| Compound | Symmetry | System | Theory | Result |
|---|---|---|---|---|
| Ga5PAsSb3 | R3m | constrained to the In5PAsSb3 lattice | PBEsol | mean distance to the nearest neighbour 2.659 Å; mean distance from the Ga site to its 4 nearest neighbours 2.735 Å |
| Sr2TiCoO6 | P4/mmm | +4.5% strain along [001], no Poisson relaxation | PBEsol | mean distance to the nearest neighbour 2.066 Å; shortest distance from Sr to its first shell of neighbours 2.687 Å; longest distance from Sr to its first shell of neighbours 2.770 Å |
| A15 Nb3Au | - | -3% strain along [111], no Poisson relaxation | r2SCAN | mean distance to the nearest neighbour 2.655 Å; shortest distance from Nb to its first shell of neighbours 2.581 Å; longest distance from Nb to its first shell of neighbours 3.227 Å |
| La2AlAs3 | P-6m2 | constrained to the Y2AlAs3 lattice | PBEsol | mean distance to the nearest neighbour 2.782 Å; mean distance from the La site to its 6 nearest neighbours 2.920 Å |
| WAs2 | C2/m | (010)-plane biaxial strain: -2.4%, cell clamped out of plane | PBE | mean distance to the nearest neighbour 2.518 Å; shortest distance from As to its first shell of neighbours 2.399 Å; longest distance from As to its first shell of neighbours 2.942 Å |
| Sr3Ru2O5Br2 | I4/mmm | (001)-plane biaxial strain: +3%, cell clamped out of plane | PBEsol | mean distance to the nearest neighbour 2.307 Å; shortest distance from Sr to its first shell of neighbours 2.512 Å; longest distance from Sr to its first shell of neighbours 2.919 Å |
| wurtzite BeO | P63mc | +2.25% shear strain between [0001] and [11-20] | PBEsol | mean distance to the nearest neighbour 1.640 Å; shortest distance from Be to its first shell of neighbours 1.640 Å; longest distance from Be to its first shell of neighbours 1.654 Å |
| rutile TiO2 | - | +4.5% shear deformation between [001] and [100] | PBEsol | mean distance to the nearest neighbour 1.930 Å; shortest distance from Ti to its first shell of neighbours 1.930 Å; longest distance from Ti to its first shell of neighbours 1.978 Å |
| Sr2RuPbO6 | I4/m | constrained to the Sr2RuSnO6 lattice | LDA | mean distance to the nearest neighbour 2.053 Å; mean distance from the Pb site to its 6 nearest neighbours 2.121 Å |
| ordered WS0.75Se1.25 | P3m1 | (0001)-plane biaxial strain: +2%, cell clamped out of plane | r²SCAN+D3(BJ) | mean distance to the nearest neighbour 2.494 Å; shortest distance from S to its first shell of neighbours 2.432 Å; longest distance from S to its first shell of neighbours 2.441 Å |
| Au4Li | R-3m | (0001)-plane biaxial strain: -1.5%, cell clamped out of plane | PBE | mean distance to the nearest neighbour 2.746 Å; shortest distance from Au to its first shell of neighbours 2.681 Å; longest distance from Au to its first shell of neighbours 3.049 Å |
| MnZnOTe | P3m1 | (0001)-plane biaxial strain: +2%, cell clamped out of plane | PBE | mean distance to the nearest neighbour 2.211 Å; shortest distance from Te to its first shell of neighbours 2.590 Å; longest distance from Te to its first shell of neighbours 2.839 Å |
| YInNb2S4Se4 | - | ultrathin sheet | PBE | mean distance to the nearest neighbour 2.513 Å; height between the outermost atoms 3.147 Å; lattice constant a 7.292 Å; lattice constant b 13.54 Å; mean distance from the Y site to its 6 nearest neighbours 2.776 Å |
| Zr4Al2CN | P-3m1 | -4.5% strain along [11-20], no Poisson relaxation | PBEsol | mean distance to the nearest neighbour 2.402 Å; shortest distance from Al to its first shell of neighbours 2.939 Å; longest distance from Al to its first shell of neighbours 3.227 Å |
| ZrSiN2O | Cc | constrained to the GeSiN2O lattice | r2SCAN | mean distance to the nearest neighbour 1.700 Å; mean distance from the Zr site to its 4 nearest neighbours 2.052 Å |
| Ba2ZrPbO6 | P4/mmm | (001)-plane biaxial strain: +2.4%, cell clamped out of plane | PBEsol | mean distance to the nearest neighbour 2.300 Å; shortest distance from Pb to its first shell of neighbours 2.157 Å; longest distance from Pb to its first shell of neighbours 2.167 Å |